Task: estimate the PBE0 result for triclinic Ba₂Mg(CO₃)₂(C₂O₄) in P1̄.
Answer: computed minimum direct band gap 5.75 eV and mass density 3.82 g/cm^3

Task: estimate the r2SCAN+rVV10 result for Au3TaSe4 in P-43m.
Answer: compression modulus 35 GPa